Simulation summary

(CH3)3CNH2* → (CH3)3CNH* + H* on Mo(111); r2SCAN+rVV10//rev-vdW-DF2 (remark: not checked against measurements); reaction energy with each species adsorbed separately -0.97 eV
the reaction Pt(CH2CHCH2)(CH2CHCH)* → Pt(CH2CHCH2)* + CH2CHCH* on Si-terminated PtSi(011) (axes b < a < c); rev-vdW-DF2 (remark: this method puts whole depositions too far uphill); reaction energy with each species adsorbed separately -0.19 eV
the reaction AlH2(CH3)* → AlH2* + CH3* on Al-terminated Al3Ta(110); optB88-vdW//rev-vdW-DF2 (remark: the same calculation in rev-vdW-DF2 missed its lab check); activation energy (Ea) relative to the adsorbed reactant state 0.95 eV; transition-state energy relative to the gas-phase reactant -1.19 eV
gas-phase reaction SbH2(OiPr) → SbH + iPrOH; ωB97M(2)//PBE0-D3(BJ) (remark: not checked against measurements; the products need a change of spin); single-step enthalpy barrier at 298 K 190.2 kJ mol⁻¹
(10-15) twin boundary in WC-type MoP; PBEsol (remark: not checked against measurements; a lower structure may exist); grain boundary energy 1.706 J/m2
a 3-atom Bi cluster on monolayer MoS2, unreacted with the surface; rev-vdW-DF2 (remark: the same calculation in r2SCAN+rVV10 missed its lab check); energy of the heaped or upright form less the flat-lying form 1.11 eV
one Ir atom on free-standing pristine monolayer 1H-WSe2, at 2% biaxial tension; r2SCAN+rVV10 (remark: this method missed its lab check; may not be converged); saddle-point energy for permeation relative to the free atom -2.23 eV; formation energy of the pass-through transition state, referenced to bulk Ir 5.35 eV
heavily boron-doped ZnO (P63mc, 2.78% of the zinc replaced, 1.2×10²¹ dopant atoms/cm³), neutral dopants on a regular lattice, r2SCAN cell of the dopant-free crystal, SOC off; r2SCAN (remark: not checked against measurements); Fermi velocity relative to that of the undoped band, corrected for supercell zone folding 0.98; retained spectral weight (unfolded band, Fermi surface) 94 %; B contribution to the band at the Fermi level 0.5 %; contribution of the replaced host atom to the band at the Fermi surface before doping 1.2 %
anatase cell of 8 TiO2 units with yttrium replacing 1 of the titanium atoms and 1 Li in the interstices, minimum-energy configuration among those tried, stress σ = 0, SG Cm, ideal anatase axes a ≤ b; LDA (remark: not checked against measurements; functionals give different space groups; the cell is polar, so this may be a frozen ferroelectric's response; includes local shifts around the defects); ionic polarisation (point-charge model, formal valences) 12.7 μC cm⁻²
Ge dangling bond (O_3≡Ge•) near the nitrided GeO2/Ge(001) interface, a-GeO2 side of interface 1, d = 5.1 Å; HSE06 (remark: one site in one model; the defect moves or rebonds away from this site; this method missed its lab check; includes rebonding); 1D configuration coordinate offset ΔQ, charge states +1/0 20.4 amu^½ Å
Ru adatom on free-standing 1H-MoSe2 monolayer with a MoSe_6 vacancy, one Mo removed with all six nearest Se, adsorption minimum, periodically repeated 74-atom sheet; r2SCAN+rVV10; HOMO energy referenced to vacuum at the atom-bearing face -5.34 eV; LUMO energy relative to the vacuum level on the atom's side -5.03 eV
α-quartz SiO2 in P3_221, V_Si-P_Si associate, charge 0, spin 1/2, about C1 symmetry, nucleus: O with 2 Si at 1.67 Å, part of the defect, 2.86 Å from the atom with the most spin; DD-PBE0 on HSE06 geometries; a_iso(¹⁷O) 0.68 MHz; b(¹⁷O) in A∥ = a + 2b -0.34 MHz; nuclear quadrupole coupling constant of ¹⁷O -8.03 MHz; Voronoi atomic spin population ρ -0.001 electrons
dissociative ionization of gas-phase WH2Cl2 by electron impact to give WH2Cl⁺ + Cl + 2e⁻; PBE0-D3(BJ)//ωB97X-D3(BJ) (remark: not checked against measurements); thermochemical onset at 0 K 12.87 eV
β-Ga2O3:Ce (C2/m) with [Ce] = 3.2×10²¹ cm⁻³ (8.33% of the Ga sites), neutral impurity under periodic boundary conditions, site surrounded by 6 O, cell held at the undoped r2SCAN lattice, without spin-orbit coupling; r2SCAN (remark: not checked against measurements; one dopant per cell can't show mixed charge states; dopant states pin the Fermi level, so the carrier count is an estimate); free-electron-to-donor ratio n/ND 0.12
H-terminated Si0.5Ge0.5(100)-(2×1) (one H per dimer atom), C atom (in C5H11O2; bonded to 3 H and C; one of 3 alike) of reacted tBuCOOH (turned into C5H11O2 (with H from the slab, on Si)), adsorbate coverage of 0.82 per nm²; HSE06 ΔSCF on r2SCAN+rVV10 geometries (remark: not checked against measurements; one random arrangement of the alloy; other products may be lower); core-level C 1s binding-energy shift (relative to C bonded to 3 H and C in gaseous tBuCOOH) -1.00 eV
Mo at the Σ5 (310)[001] symmetric tilt grain boundary in fcc Cu, substituting for Cu, 2.47 solute atoms per nm²; PBEsol + Landauer transport (remark: the same calculation in r2SCAN missed its lab check on pure metals' clean boundaries; what a magnetic solute adds depends strongly on the functional; the functionals differ on the solute's moment; may not be converged; its magnetic state is unsure); RA_↑ 1.29 fΩ m²; spin-down RA product 1.29 fΩ m²